Simulation summary

With DFT-r2SCAN, we obtain for Hf₃PtAl₃Ge₂ (P6̄2m) a unit-cell edge length a of 6.795 Å, a c of 3.866 Å, a ρ_calc of 10.28 g/cm^3, a mean nearest-neighbour (NN) spacing of 2.630 Å and a closest atom–atom distance of 2.552 Å.
Calculations on Si substituting for Ge in In2Ge2O7 (Fd-3m) (1 in 8) with DFT-r2SCAN yield a unit-cell edge length a of 9.700 Å, a mean dopant–neighbour distance over the 6 closest atoms of 1.798 Å and an atomic volume change ΔΩ/Ω0 of -1.161 %.
Calculations on vanadium-site Cd in calcium metavanadate (C2/m) (on 1 of 6 sublattice sites) with DFT-PBEsol yield a unit-cell edge length a of 10.99 Å, a b-axis length of 3.656 Å, a c of 7.087 Å, a mean dopant–neighbour distance over the 5 closest atoms of 2.159 Å and an atomic volume change ΔΩ/Ω0 of 3.490 %.
Calculations on Pd substituting for Ru in RuCoCu2 (P4/mmm) (1 in 9) with DFT-r2SCAN yield a unit-cell edge length a of 2.524 Å, a c of 7.640 Å, a mean dopant–neighbour distance over the 12 closest atoms of 2.639 Å and an atomic volume change ΔΩ/Ω0 of 0.169 %.
Calculations on N-site O (site 3 of 7) in Y₂Sc₃In₂N₇ (R3m) (on 1 of 21 sublattice sites) with DFT-r2SCAN yield a unit-cell edge length a of 3.309 Å, a c of 55.89 Å, a mean dopant–neighbour distance over the 6 closest atoms of 2.392 Å and an atomic volume change ΔΩ/Ω0 of -0.216 %.
Calculations on Sn substituting for Mg (14-fold site) in Mg4Rh2AuCu (R-3m) (1 in 16) with DFT-r2SCAN yield a unit-cell edge length a of 4.434 Å, a c of 21.80 Å, a mean dopant–neighbour distance over the 14 closest atoms of 2.902 Å and an atomic volume change ΔΩ/Ω0 of 0.934 %.
With DFT-r2SCAN, we obtain for NbCo4Pt (F-43m) a unit-cell edge length a of 6.708 Å.
Calculations on Br-site Te (next to 3 Mn) in MnFeBr₄ (R3̄m) (on 1 of 16 sublattice sites) with r2SCAN+rVV10 yield a unit-cell edge length a of 3.773 Å, a c of 37.96 Å, a mean dopant–neighbour distance over the 3 closest atoms of 2.734 Å and an atomic volume change ΔΩ/Ω0 of 1.534 %.
With DFT-r2SCAN, we obtain for Sn-site In in Ag₂SnSe₃ (Cm) (on 1 of 6 sublattice sites) a unit-cell edge length a of 7.421 Å, a b-axis length of 12.77 Å, a c of 7.040 Å, a mean dopant–neighbour distance over the 4 closest atoms of 2.609 Å and an atomic volume change ΔΩ/Ω0 of -0.482 %.
With HSE06+D3, we obtain for C₂NH₈Br (P2₁/m) a unit-cell edge length a of 4.517 Å, a b-axis length of 6.145 Å and a c of 8.299 Å.
Calculations on Sr-site Na in Sr₂PdTeO₆ (C2/m) (on 1 of 6 sublattice sites) with DFT-r2SCAN yield a unit-cell edge length a of 10.84 Å, a b-axis length of 5.385 Å, a c of 4.989 Å, a mean dopant–neighbour distance over the 8 closest atoms of 2.676 Å and an atomic volume change ΔΩ/Ω0 of -0.774 %.
Calculations on Ag substituting for Si in Cr3Si (Pm-3n) (1 in 8) with DFT-r2SCAN yield a unit-cell edge length a of 4.504 Å, a mean dopant–neighbour distance over the 12 closest atoms of 2.585 Å and an atomic volume change ΔΩ/Ω0 of 1.628 %.